Compound; Space group; Case; Functional; Density of states within about 0.4 eV of the Fermi energy [states/eV per atom]
NbW₃Se₄Te₄; P3m1; V_Te[0] (site 3 of 4), simulation box of 36 atoms; hybrid DFT (HSE06); 0.126